First-principles data

We ran GGA-PBEsol on Cu₂ScIn₅P₄S₄ (space group I4̄2m, no. 121) and found that its hole mass (harmonic mean over directions) is 1.144 m_e.